DFT results

PBEsol run on dicesium selenide (Cs2Se) in Fdd2, no. 43, (0 1 0) face, t_film = 9.6 Å finished: surface energy = 0.07 J/m²
HISS run on CaY2Ru in P4/mmm, no. 123, (1 1 0) face, t_film = 9.6 Å (remark: doubtful: it includes the strain energy of another functional's geometry) finished: surface energy = 1.05 J/m²
PET-OMat-S (machine-learned potential) run on MoCrC in P3m1, no. 156, (11-20) face, t_film = 7.3 Å finished: surface energy = 3.07 J/m²
r2SCAN+SOC run on Zr4CuSe4S4 in F-43m, no. 216, (0 0 1) face, t_film = 15.6 Å (remark: doubtful: it includes the strain energy of another functional's geometry) finished: surface energy = 0.47 J/m²
PBEsol+D3(BJ) run on Ga3Bi in P63/mmc, (10-10) surface, 11.4 Å film (remark: doubtful: it includes the strain energy of another functional's geometry) finished: surface energy = 0.77 J/m²
SevenNet-l3i5 (machine-learned potential) run on Gd2CCl in R-3m, no. 166, (11-20) face, t_film = 3.6 Å finished: surface energy = 0.55 J/m²
HSE06 run on CaPdBi in Pnma, no. 62, (1 0 0) face, t_film = 7.4 Å (remark: doubtful: it includes the strain energy of another functional's geometry) finished: surface energy = 0.86 J/m²
HSE06 run on CoNbGe2 in P4/nmm, no. 129, (1 0 0) face, t_film = 3.7 Å (remark: doubtful: it includes the strain energy of another functional's geometry) finished: surface energy = 1.82 J/m²
r²SCAN run on EuHfS3 in Pnma, no. 62, (1 0 0) face, t_film = 14.1 Å finished: surface energy = 0.71 J/m²
HSE12s run on CaNiSi3 in I4mm, (100) surface, 8.1 Å film (remark: doubtful: it includes the strain energy of another functional's geometry) finished: surface energy = 1.01 J/m²
MACE-MPA-0 (machine-learned potential) run on Mn2Fe4Ni in R-3m, no. 166, (10-11) face, t_film = 10.5 Å finished: surface energy = 2.62 J/m²
HSE06 run on CaPtAl2 in R3m, (11-20) surface, 6.5 Å film (remark: doubtful: it includes the strain energy of another functional's geometry) finished: surface energy = 1.22 J/m²